Within r2SCAN+rVV10, the reaction N2H4 → NH2* + NH2* (dissociative adsorption) on pristine Au(111) surface (1.16 nm² surface cell) is found to have a Bader charge of the reacting Au atom at the transition state of 0.16 e.